DFT results

compound & case & functional & remark & molecular adsorption energy (negative if bound) [eV] \\
\hline
clean (110) facet of W & trichloro(cyclopentadienyl)hafnium adsorbed on a full inhibitor layer of acetic acid (bound by AcOH → C2H3O2* + ½ H2; 7.4 per nm²), lateral cell area: 1.48 nm² & rev-vdW-DF2//r²SCAN+rVV10 & not checked against measurements & -0.51 \\
a-SiO$_2$ slab with 4.1 surface OH per nm² & MoO2Cl2 adsorbed on a full inhibitor layer of (dimethylamino)trimethylsilane (bound by SiMe3(NMe2) + H* → SiC3H9* + C2H7N; 2.8 per nm²), less one molecule per cell,, lateral cell area: 1.45 nm² & ωB97M-V//r²SCAN+rVV10 & not checked against measurements; one patch of a glass that a learned potential made; the slab has a lower form & -0.51 \\
clean TiN(100) & bis(ethylcyclopentadienyl)ruthenium adsorbed on a full inhibitor layer of pyridine (bound by pyridine → C5H4N* + ½ H2; 4.5 per nm²), less one molecule per cell,, lateral cell area: 1.78 nm² & optB88-vdW//r²SCAN+rVV10 & not checked against measurements; its electronic state is in doubt & -0.82 \\
a-TiO$_2$ slab with 4.1 surface OH per nm² & H2 adsorbed on a full inhibitor layer of bis(dimethylamino)dimethylsilane (bound by SiMe2(NMe2)2 + H* → SiC4H12N* + C2H7N; 2.0 per nm²), lateral cell area: 1.46 nm² & optB88-vdW//r²SCAN+rVV10 & r2SCAN+rVV10 missed its lab check on layers' densities and losses; one patch of a glass that a learned potential made & -0.09 \\
a-Al$_2$O$_3$ slab with 7.2 surface OH per nm² & Mo(CO)6 adsorbed on a full inhibitor layer of butanoic acid (bound by nPrCOOH + OH* → C4H7O2* + H2O; 4.5 per nm²), less one molecule per cell,, lateral cell area: 1.11 nm² & r²SCAN+rVV10 & not checked against measurements; one patch of a glass that a learned potential made; the reference layer relaxed to a lower form; the slab has a lower form & -0.89 \\
amorphous Si$_3$N$_4$ with 4.3 NH$_2$ and 4.3 NH per 100 Å² of surface & (1-ethyl-1,4-cyclohexadiene)(ethylbenzene)ruthenium adsorbed on a full inhibitor layer of acetylacetone (enol) (bound by Hacac + NH2* → C5H7O2* + NH3; 3.4 per nm²), lateral cell area: 1.16 nm² & optB88-vdW//r²SCAN+rVV10 & not checked against measurements; crowded by its periodic images; one patch of a glass that a learned potential made; the slab has a lower form & -1.21 \\
W native oxide, modeled as a-WO$_3$ with 4.1 OH/nm² & (1-ethyl-1,4-cyclohexadiene)(ethylbenzene)ruthenium adsorbed, lateral cell area: 1.46 nm² & r²SCAN+rVV10 & not checked against measurements; an electron probably moves on adsorption; crowded by its periodic images; may be too low, as electrons probably enter the slab's coarsely sampled conduction band; one patch of a glass that a learned potential made; the adsorbed molecule is an ion & -1.23 \\
clean (0001) facet of Ru & 1,3-dimethylimidazol-2-ylidene adsorbed, lateral cell area: 1.01 nm² & r²SCAN+rVV10 & - & -3.14 \\
Si(100)-(2×1):H with one H per dimer atom & B2H6 adsorbed, lateral cell area: 1.18 nm² & optB88-vdW//r²SCAN+rVV10 & not checked against measurements & -0.27 \\
clean (111) facet of Cu & dicarbonyl(cyclopentadienyl)(ethyl)ruthenium adsorbed, lateral cell area: 0.88 nm² & optB88-vdW//r²SCAN+rVV10 & not checked against measurements & -0.81 \\
hydroxylated monoclinic ZrO$_2$(-111) with 4.5 bridging OH nm⁻² & tetrakis(dimethylamido)hafnium adsorbed on a full inhibitor layer of butanal (bound by butanal + H* → C4H9O*; 3.0 per nm²), less one molecule per cell,, lateral cell area: 1.33 nm² & rev-vdW-DF2//r²SCAN+rVV10 & not checked against measurements & -1.51 \\
clean (110) facet of Mo & H2 adsorbed on a full inhibitor layer of hexafluoroacetylacetone (enol) (bound by Hhfac → C5HO2F6* + ½ H2; 2.6 per nm²), lateral cell area: 1.54 nm² & r²SCAN+rVV10 & this method missed its lab check on layers' densities and losses & -0.49 \\
4H-SiC(0001) with 1 ML of H (one atop each surface Si) & MoO2Cl2 adsorbed, lateral cell area: 0.98 nm² & r²SCAN+rVV10 & not checked against measurements; on the hexagonally stacked one of this polytype's two terraces & -0.29 \\
amorphous Ta2O5 with 4.7 OH per nm², carrying the product of O-H* + Ru(dmbd)(CO)3 → O-Ru(CO)3(dmbd·H)* & H2 adsorbed, lateral cell area: 1.27 nm² & rev-vdW-DF2//r²SCAN+rVV10 & not checked against measurements; one patch of a glass that a learned potential made; the precursor's own reaction is doubtful; the slab has a lower form & -0.11 \\
a-HfO$_2$ slab with 6.7 surface OH per nm² & HfCl4 adsorbed on a full inhibitor layer of butylphosphonic acid (bound by BuPO3H2 + OH* → PC4H10O3* + H2O; 3.3 per nm²), less one molecule per cell,, lateral cell area: 1.19 nm² & ωB97M-V//r²SCAN+rVV10 & not checked against measurements; includes a rearrangement of the surface; one patch of a glass that a learned potential made & -2.09 \\
Cu2O(100) with 5.6 bridging OH per nm² (a model of copper's native oxide) & MoCl5 adsorbed on a full inhibitor layer of bis(dimethylamino)dimethylsilane (bound by SiMe2(NMe2)2 + H* → SiC4H12N* + C2H7N; 1.4 per nm²), 1.43 nm² cell & optB88-vdW//r²SCAN+rVV10 & not checked against measurements & -1.80 \\